Computed values

- rock-salt MgO, titanium-on-magnesium substitution next to a boron-on-magnesium substitution, charge -1, spin 1, about Cs symmetry, nucleus: O with 5 Mg at 1.96 to 2.07 Å, 3.68 Å from the atom with the most spin, mean of 2 alike: r2SCAN on HSE06 geometries ¹⁷O CQ 1.29 MHz, spin-up minus spin-down electron count in the atom's Voronoi cell 0.027 electrons
- monoclinic Ga₂O₃, bromine-on-oxygen substitution, charge +2, spin 1/2, on the O site with 3 Ga at a mean 1.91 Å, about C1 symmetry, nucleus: O with 3 Ga at 1.93 to 2.16 Å, with the most spin: r2SCAN on HSE06 geometries (remark: this charge is never the stable one) ¹⁷O CQ -7.60 MHz, spin-up minus spin-down electron count in the atom's Voronoi cell 0.571 electrons
- alpha-quartz SiO₂ (#154), copper interstitial next to a gallium-on-silicon substitution, charge +1, spin 1/2, about C1 symmetry, nucleus: O with 1 Si at 1.64 Å, 1 Ga at 1.90 Å and 1 Cu at 1.97 Å, 1.97 Å from the atom with the most spin: r2SCAN on HSE06 geometries ¹⁷O CQ 5.17 MHz, spin-up minus spin-down electron count in the atom's Voronoi cell 0.097 electrons
- alpha-Al2O3 (R-3c), Zn on Al's site next to a vacancy of Al, charge -2, spin 1, about C1 symmetry, nucleus: O with 4 Al at 1.85 to 2.08 Å, 2.29 Å from the atom with the most spin: r2SCAN on HSE06 geometries ¹⁷O CQ 3.22 MHz, spin-up minus spin-down electron count in the atom's Voronoi cell 0.133 electrons
- rutile SnO2 (P42/mnm), vanadium (V, which isn't a vacancy) on Sn's site, charge 0, spin 1/2, about D2h symmetry, nucleus: O with 3 Sn at 2.05 to 2.06 Å, 3.63 Å from the atom with the most spin, mean of 4 alike: r2SCAN on HSE06 geometries ¹⁷O CQ 6.49 MHz, spin-up minus spin-down electron count in the atom's Voronoi cell 0.000 electrons
- zircon-type HfSiO₄, vanadium-on-hafnium substitution, charge -1, spin 1, about Cs symmetry, nucleus: O with 1 Si at 1.62 Å, 1 V at 2.10 Å and 1 Hf at 2.22 Å, 2.1 Å from the atom with the most spin, mean of 2 alike: r2SCAN on HSE06 geometries (remark: the sign means little, as η is near 1) ¹⁷O CQ 3.24 MHz
- monoclinic ZrO₂ (#14), fluorine interstitial next to a niobium-on-zirconium substitution, charge -1, spin 1/2, about C1 symmetry, nucleus: O with 1 Nb at 1.99 Å and 2 Zr at 2.07 to 2.08 Å, 1.99 Å from the atom with the most spin: r2SCAN on HSE06 geometries ¹⁷O CQ 2.18 MHz, spin-up minus spin-down electron count in the atom's Voronoi cell 0.034 electrons
- B4 ZnO, lithium-on-zinc substitution next to a copper-on-zinc substitution, charge -1, spin 1/2, about Cs symmetry, nucleus: O with 3 Zn at 1.95 to 1.96 Å and 1 Cu at 2.00 Å, 2.0 Å from the atom with the most spin: r2SCAN on HSE06 geometries (remark: the sign means little, as η is near 1) ¹⁷O CQ -1.06 MHz
- monoclinic HfO₂ (#14), zirconium-on-hafnium substitution next to a titanium-on-hafnium substitution, charge -1, spin 1/2, about C1 symmetry, nucleus: O with 2 Hf at 2.03 to 2.04 Å and 1 Ti at 2.06 Å, 2.06 Å from the atom with the most spin: r2SCAN on HSE06 geometries ¹⁷O CQ 0.48 MHz, spin-up minus spin-down electron count in the atom's Voronoi cell -0.004 electrons
- antiferrodistortive SrTiO₃, osmium-on-titanium substitution, charge +3, spin 1/2, about C1 symmetry, nucleus: O with 1 Os at 1.87 Å, 1 Ti at 2.16 Å and 2 Sr at 2.81 to 2.82 Å, 1.87 Å from the atom with the most spin, mean of 2 alike: PBEsol on HSE06 geometries (remark: some of the distortion may be the host's own; the sign means little, as η is near 1) ¹⁷O CQ 2.90 MHz
- ZrSiO4 (I41/amd), P on Si's site next to P on Si's site, charge +1, spin 1/2, about Cs symmetry, nucleus: O with 1 P at 1.52 Å and 2 Zr at 2.27 to 2.34 Å, 2.27 Å from the atom with the most spin: r2SCAN on HSE06 geometries (remark: this charge is never the stable one) ¹⁷O CQ -5.12 MHz, spin-up minus spin-down electron count in the atom's Voronoi cell 0.032 electrons
- HfZrO₄ (#7), platinum-on-hafnium substitution, polar orthorhombic phase, Hf and Zr in alternate (001) planes, charge +1, spin 1/2, about C1 symmetry, nucleus: O with 2 Zr at 2.05 to 2.15 Å and 1 Hf at 2.14 Å, 2.9 Å from the atom with the most spin: r2SCAN on HSE06 geometries ¹⁷O CQ 2.04 MHz, spin-up minus spin-down electron count in the atom's Voronoi cell 0.013 electrons
- sinoite (Si₂N₂O), manganese-on-silicon substitution, charge -2, spin 5/2, about C1 symmetry, nucleus: O with 1 Si at 1.56 Å and 1 Mn at 1.92 Å, 1.92 Å from the atom with the most spin: r2SCAN on HSE06 geometries ¹⁷O CQ -2.00 MHz, spin-up minus spin-down electron count in the atom's Voronoi cell 0.106 electrons
- bixbyite Y₂O₃, tin-on-yttrium substitution, charge -2, spin 1/2, on the Y site with 6 O at a mean 2.28 Å, about C3 symmetry, nucleus: O with 3 Y at 2.18 to 2.29 Å and 1 Sn at 2.39 Å, 2.39 Å from the atom with the most spin, mean of 3 alike: r2SCAN on HSE06 geometries (remark: this charge is never the stable one) ¹⁷O CQ -1.76 MHz, spin-up minus spin-down electron count in the atom's Voronoi cell 0.031 electrons
- anatase (TiO₂), cobalt-on-titanium substitution, charge 0, spin 1/2, about C2v symmetry, nucleus: O with 1 Co at 1.92 Å and 2 Ti at 1.92 Å, 1.92 Å from the atom with the most spin: PBEsol on HSE06 geometries (remark: a lower, rearranged state exists; the sign means little, as η is near 1) ¹⁷O CQ -3.79 MHz